We ran r²SCAN+rVV10 on a surface O atom (bonded to Al, and to Si of the adsorbate; level with the adsorbate-free surface's top heavy atom) beside intact adsorbed SiF4 on Al2O3 (amorphous, 7.2 surface F per nm²) (surface coverage 0.90 nm⁻²) (remark: one small patch, and a learned potential made the glass; the surface is metastable, as it has a lower form; at best metastable, as a reacted form is lower; a bond of the surface opens) and found that its oxygen–aluminum bond length is 1.74 Å and its surface–adsorbate O–Si bond length is 1.58 Å.